AgZnAs (F-43m): theory against experiment

Lattice constant a: calculated: GGA-PBEsol 6.104 Å | expt.: 5.912 Å (cubic fluorite-like); 5.9 Å (C1)